Calculated properties

At the DFT (r2SCAN) level, HfNi$_{4}$AsP (Cmmm, #65) shows an average distance from P to its 6 nearest neighbors of 2.238 Å.